Ca2Rh2Sb (C2/c), (100) surface, 4.8 Å film | r²SCAN | calculated energy gap 0.0 eV
LiSrP (Pnma, no. 62) | GGA-PBEsol | bulk modulus B$_{0}$ 46 GPa
Ni$_{3}$Fe (P4/mmm, no. 123), (1 1 0) face, 3.5 Å thick film | PBEsol+SOC | calculated energy gap 0.0 eV
Rb$_{2}$CaBr$_{4}$ (C2/m, no. 12) | GGA-PBEsol | m$_{e}$* 0.34 m0